Ti2InN3 [P-3m1, no. 164], (10-10) facet, 8.0 Å thick film | DFT-PBEsol | mean distance to the nearest neighbour 1.930 Å | distance between the film's outermost nuclei 7.499 Å | shortest distance between two atoms 1.791 Å